When layered hexagonal (held flat) Al0.75Sc0.25N with Be on 6.25% of the cation sites and compensating vacancies on 2.08% of the N sites (stress-free, one quasi-random Al33Sc12Be3N47 cell) is calculated with r2SCAN+rVV10, the average effective coordination number of Al is 4.5, the average bond length lav of Al is 1.961 angstrom, the average effective coordination number of Sc is 4.8, the average bond length lav of Sc is 2.096 angstrom, the average effective coordination number of Be is 3.0 and the average bond length lav of Be is 1.798 angstrom. We ran PBEsol ΔSCF on r2SCAN+rVV10 geometries on a C atom (in C12H15HfS; bonded to H, 2 C and Hf; one of 8 alike) of the adsorbed product of the step O-Hf(MeCp)2(OMe)* + H2S → O-Hf(MeCp)2(SH)* + MeOH (earlier: Hf(MeCp)2Me(OMe) binds at O-H and loses Me as CH4) on α-cristobalite SiO2(101) with 4.9 single silanols per nm² (coverage 0.61 per nm²) (remark: not checked against measurements; the product may have lower forms) and found that its core-level C 1s binding-energy shift (relative to C bonded to H, 2 C and Hf in gaseous Hf(MeCp)2Me(OMe), 1.42, 1.42 and 2.50 Å from its heavy neighbours) is 0.38 eV. We ran r²SCAN on Ta on Ti's site in TiAl3 (I4/mmm) (remark: not checked against measurements) and found that its E_sol(Ta), μ_Ta = E_bulk(Ta), μ_Ti = E_bulk(Ti) is 0.18 eV. We ran r2SCAN-D4//ωB97X-D3(BJ) on the reactant complex for HfI4 + Si(NH2)4 → Hf(NHSi(NH2)3)I3 + HI in the gas phase (singlet; second reactant: a molecular model of an amino group; surface modeled: silicon nitride) (remark: not checked against measurements) and found that its relative enthalpy ΔH at 298 K (isolated reactants taken as zero) is -144.0 kJ/mol. When the 12 Zn atoms in non-crystalline In–Ga–Zn oxide with [In]:[Ga]:[Zn] = 1:4:1 (defect-free quenched configuration #1) is calculated with HSE06 on r2SCAN geometries (remark: such values missed their lab check; a learned potential made the glass), the avg. ⁶⁷Zn QCC magnitude (C_Q, all sites) is 23.5 MHz, the average absolute ⁶⁷Zn NQCC (C_Q) across the 9 sites bonded to 4 O atoms is 26.2 MHz and the average absolute ⁶⁷Zn NQCC (C_Q) across the 3 sites bonded to 5 O atoms is 15.2 MHz. We ran a collision-limit estimate on CCSD(T)//PBE0-D3(BJ) on the gas-phase reaction Ti(NMe2)3(OH) → Ti(NMe2)2(OH) + NMe2 (remark: not checked against measurements) and found that its log10(k∞,max/s⁻¹) at 200 °C is -17.4, its log10(k∞,max/s⁻¹) at 300 °C is -10.9 and its log10(k∞,max/s⁻¹) at 400 °C is -6.3. We ran LAK on r2SCAN geometries on SiGe:P (F-43m, N_P = 8.7×10²⁰ cm⁻³, 3.7% of Ge sites) (neutral dopants arranged periodically in an ordered alloy, fixed undoped r2SCAN cell, without spin-orbit interaction) (remark: not checked against measurements) and found that its L-valley energy relative to the conduction band minimum in the undoped host is 0.451 eV and its doping-induced change in the conduction valley offset EL − Ec is -0.035 eV. When a Zn atom (bonded to 4 O; 3.83 Å from the defect) at interstitial H (charge -1; as a hydroxyl; nearest metals In at 2.6 Å, In at 2.7 Å, Zn at 2.8 Å, Ga at 2.8 Å and Zn at 3.2 Å) in non-crystalline In–Ga–Zn oxide with [In]:[Ga]:[Zn] = 2:1:1 is calculated with HSE06 on r2SCAN geometries (remark: such values missed their lab check; a learned potential made the glass; it may ionize in a larger cell; metals trap two of the electrons, and in HSE06 such forms are almost never as stable as charge +1), the C_Q(⁶⁷Zn) is 24.6 MHz. When the reaction MoOI2* → MoI2* + O* on Si-terminated hexagonal MoSi2(10-11) is calculated with r2SCAN+rVV10//rev-vdW-DF2 (remark: this method puts whole depositions too far uphill), the energy of reaction with all species adsorbed separately is 0.08 eV. When a Zn atom (bonded to 4 O; 3.60 Å from the defect) at an O vacancy (charge 0; the missing O was bonded to 4 Zn; nearest metals Zn at 1.5 Å, Zn at 1.6 Å, Zn at 2.3 Å, Zn at 2.4 Å and Zn at 3.6 Å) in non-crystalline Ga-Zn oxide of metal composition Ga:Zn = 1:5 is calculated with r²SCAN (remark: not checked against measurements; a learned potential made the glass; with the core hole its sign may differ), the ΔEB(Zn 1s, initial state) with respect to the pristine-film Zn average is -0.50 eV and the initial-state contribution to the Zn 1s binding energy shift, referenced to the same atom with no defect present is 0.02 eV. We ran CCSD(T)//ωB97X-D3(BJ) on the gas-phase dissociative electron attachment e⁻ + PH2(OEt) → PH(OEt) + H⁻ (remark: not checked against measurements) and found that its 0 K thermochemical threshold energy is 2.59 eV. When an O atom (bonded to 4 In; 3.89 Å from the defect) at interstitial H (charge +1; as a hydroxyl; nearest metals In at 2.6 Å, In at 2.8 Å, In at 2.9 Å, In at 3.2 Å and In at 3.3 Å) in amorphous In2O3 is calculated with r²SCAN (remark: such values missed their lab check; a learned potential made the glass), the C_Q(¹⁷O) is -2.07 MHz and the EFG asymmetry parameter η is 0.18. We ran LC-ωPBE-D3(BJ)/SMD//B3LYP-D4 on the reaction H2O2 + SiH(SiH3)3 → SiH(OOH)(SiH3)2 + SiH4 in aqueous solution (un-ionized molecules at 1 M in pure water, without explicit solvation) (remark: checked against only a few measurements) and found that its change in Gibbs energy on reaction at 25 °C is -28.4 kJ/mol. When the reaction SbH2(SH)(g) → SbH2(g) + SH(g) is calculated with r2SCAN-D4//ωB97X-D3(BJ) (remark: not checked against measurements), the dissociation energy at 0 K is 2.45 eV. When molecular N2 at an interstitial site in a-In-Ga-O (In:Ga atomic ratio 1:2) (adjacent to a void, where the charge 0 state is an N2 molecule with no metal bound to either N, Fermi energy at the conduction band edge, relative to gaseous N2) is calculated with DD-PBE0 (remark: a learned potential made the glass; not checked against measurements; without dispersion; one site in one model), the E_form, charge state 0 is 2.45 eV. When the isolated neutral Sr–Hf diatomic system (lowest of the calculated electronic states) is calculated with scalar-relativistic r2SCAN, the energy difference ΔE between the second-lowest and lowest electronic configurations found at a separation of 1.8 Å is 0.15 eV, the energy difference ΔE between the second-lowest and lowest electronic configurations found at a separation of 2 Å is 0.31 eV, the energy difference ΔE between the second-lowest and lowest electronic configurations found at a separation of 2.2 Å is 0.26 eV, the energy difference ΔE between the second-lowest and lowest electronic configurations found at a separation of 2.4 Å is 0.29 eV, the energy difference ΔE between the second-lowest and lowest electronic configurations found at a separation of 2.6 Å is 0.13 eV and the energy difference ΔE between the second-lowest and lowest electronic configurations found at a separation of 2.8 Å is 0.11 eV. We ran r²SCAN on a (110)-oriented bcc W surface annealed after dosing with 4.4 Cl atoms per nm² at random positions (configurational average (2 samples), supercell area A = 114 Å²) and found that its mean W-Cl bond length between added atoms and substrate is 2.56 angstrom. We ran HSE06 on a nickel substitutional (NiSi) in diamond cubic Si (global-minimum configuration found for each charge state) (remark: a charge isn't stable at this strain) and found that its strain-induced change in formation energy of the defect in charge state +1 with the Fermi level at the valence band maximum, most favourable orientation, (001) biaxial strain of -2% is -224 meV, its strain-induced change in formation energy of the defect in charge state +1 with the Fermi level at the valence band maximum, most favourable orientation, (001) biaxial strain of +2% is 160 meV and its strain-induced shift in formation energy for the lowest-energy defect orientation, uniaxial stress along [110], -1% strain, q = +1, EF = E_VBM is 16 meV. When HfCl4 adsorbed on a full inhibitor layer of aniline (bound by aniline + OH* → C6H6N* + H2O; 4.5 per nm²), less one molecule per cell, on a-Al2O3 with an OH site density of 7.2 sites/nm² (1.11 nm² supercell, gas pressure 10 Pa) is calculated with transition-state theory on rev-vdW-DF2//r2SCAN+rVV10 (remark: not checked against measurements; one patch of a glass that a learned potential made; the slab has a lower form; with estimated vibrations), the log10 θ_mol,eq (fractional, non-reactive) at 250 °C is -3.1. We ran transition-state theory on r2SCAN-D4//PBE0-D3(BJ) on the gas-phase reaction Rh(acac)(chd) + H2 → RhH(chd) + Hacac (acac: acetylacetonato, chd: 1,3-cyclohexadiene) (remark: not checked against measurements; the saddle lies below the separated products; oxidative addition wasn't searched) and found that its common logarithm of the pseudo-unimolecular rate constant in s⁻¹ at 200 °C with the co-reactant at 100 Pa is -8.7, its common logarithm of the pseudo-unimolecular rate constant in s⁻¹ at 300 °C with the co-reactant at 100 Pa is -5.3 and its common logarithm of the pseudo-unimolecular rate constant in s⁻¹ at 400 °C with the co-reactant at 100 Pa is -3.1. We ran transition-state theory on rev-vdW-DF2//r2SCAN+rVV10 on MoOCl4 adsorbed on Ru(0001)-(2×2)-O (0.25 ML, hcp sites) (lateral cell area: 1.01 nm²) (remark: not checked against measurements) and found that its activation energy for molecular desorption from the Arrhenius equation at 250 °C is 2.85 eV, its base-10 logarithm of the rate constant for desorption of the intact molecule in s⁻¹ at 150 °C is -15.9, its base-10 logarithm of the rate constant for desorption of the intact molecule in s⁻¹ at 250 °C is -9.4, its base-10 logarithm of the rate constant for desorption of the intact molecule in s⁻¹ at 350 °C is -5.0 and its base-10 logarithm of the rate constant for desorption of the intact molecule in s⁻¹ at 450 °C is -1.9. When the carbon–carbon complex (CN–CSi) in beta-Si3N4 (P63/m) (charge +2, spin 1/2, on the N site with 3 Si at a mean 1.73 Å, about Cs symmetry, nucleus: N with 1 C at 1.44 Å and 2 Si at 1.74 Å, 1.44 Å from the atom with the most spin) is calculated with r2SCAN on HSE06 geometries, the ¹⁴N NQCC is -3.87 MHz and the site spin magnetisation (Voronoi-cell integration) is 0.036 electrons. We ran r²SCAN on Zn at the B position in zinc-blende boron monophosphide and found that its N_unpaired (q = 0) is 1 and its N_unpaired (q = -1) is 0.0. We ran a collision-limit estimate on ωB97M(2)//PBE0-D3(BJ) on the gas-phase reaction BCl2I → BClI + Cl (remark: not checked against measurements) and found that its log10(k∞,max/s⁻¹) at 200 °C is -36.9, its log10(k∞,max/s⁻¹) at 300 °C is -27.5 and its log10(k∞,max/s⁻¹) at 400 °C is -20.9. When the first intermediate (IM1) in the aqueous reaction of the HF2⁻ ion with Si(NH2)3-NH2 (silicon nitride cluster model, Si-N cleavage) (3 further explicit waters, etchant at 1 mol/L, associative path; at this point: adduct) is calculated with ωB97M-V/SMD//B3LYP-D4, the WBI(Si–N_leaving) is 0.71, the IAO atomic charge at the Si centre is 1.77 e, the leaving N atom charge (IAO) is -1.01 e and the WBI of the newly formed Si–F bond is 0.48. When the gas-phase reaction Al(N(CH3)2)2(EtCp) → Al(N(CH3)2)2 + EtCp is calculated with RPBE//PBE0-D3(BJ) (remark: not checked against measurements), the reaction enthalpy ΔrH at T = 298 K is 218.0 kJ/mol. When Si-alloyed anatase TiO2 with 2 Si on the Ti sublattice per 8 formula units (SG C2/m, 1 SQS cell, unstressed) is calculated with DD-PBE0 on r2SCAN+rVV10 geometries (remark: not checked against measurements), the calculated electronic band gap is 3.47 eV. We ran scalar-relativistic PBE0 on the isolated neutral Cr–Mo diatomic system (unrestricted formalism, lowest electronic state obtained) (remark: unlike r2SCAN's) and found that its 2M_S at R = 0.5 Å is 2. When aqueous [TaF(OH)5]⁻ (octahedral, singlet) is calculated with ωB97M-V/SMD//B3LYP-D4 with no outer waters, the intrinsic atomic orbital partial charge on tantalum is 2.02 e, the net charge on the F ligand from IAO population analysis is -0.60 e, the mean partial charge per coordinated hydroxide in the intrinsic atomic orbital basis is -0.48 e and the intrinsic atomic orbital (IAO) charge of the most positive hydrogen is 0.401 e. When molecular O2 at an interstitial site in a-In-Zn-O (In:Zn atomic ratio 1:1) (at a site beside a void where it rests at charge 0 as a triplet O2 molecule, with O bonded to Zn at 2.39 Å, and O bonded to Zn at 2.46 Å) is calculated with HSE06 (remark: a learned potential made the glass; not checked against measurements, and a related check on crystals missed; one site in one model), the transition level ε(−/0) measured down from the CBM is 0.62 eV. We ran rev-vdW-DF2 on the reaction CCO* → C2* + O* on Mo(110) and found that its length of the breaking C-O bond in the transition state is 1.58 angstrom, its modulus of the imaginary harmonic frequency of the transition structure on a rigid slab is 433 1/cm, its net Bader charge of the adsorbate at the transition state is -1.91 e and its ZPVE correction to the forward barrier height is -0.04 eV. We ran r2SCAN+rVV10 on bis(ethylcyclopentadienyl)ruthenium adsorbed on a full inhibitor layer of butylphosphonic acid (bound by BuPO3H2 + OH* → PC4H10O3* + H2O; 1.4 per nm²), less one molecule per cell, on amorphous WO3 slab with a surface OH density of 4.1 per nm², modeling the native oxide on tungsten (lateral cell area: 1.46 nm²) (remark: not checked against measurements; one patch of a glass that a learned potential made) and found that its molecular adsorption energy, E(surface + molecule) − E(surface) − E(molecule) is -1.37 eV.